DFT results

When the reaction HfCp(OMe)3 → C8H13HfO3* + H* (by C-H scission; HfCp(OMe)3 = (cyclopentadienyl)trimethoxohafnium) at a full inhibitor layer of (dimethylamino)trimethylsilane (bound by SiMe3(NMe2) → SiC5H14N* + ½ H2; 2.0 per nm²), less one molecule per cell, on W(110) (clean surface) (A = 1.48 nm² per cell) is calculated with r2SCAN+rVV10, the transition-state C–H distance (reacting atoms) is 1.34 Å, the transition-state H–W distance (reacting atoms) is 1.89 Å and the transition-state C–W distance (reacting atoms) is 2.30 Å.

We ran r2SCAN+rVV10 on 3-hexyne adsorbed on dried amorphous SiO2, with strained, exposed Si and 1.4 free OH per nm² (molecular adsorption, coverage 0.69 nm⁻²) (remark: one small patch, and a learned potential made the glass; the surface is metastable, as it has a lower form; at best metastable, as a reacted form is lower in r2SCAN+rVV10) and found that its adsorbate charge state from Bader charge analysis (net charge, electron gain negative) is 0.12 e and its VL shift upon adsorption is -0.74 eV.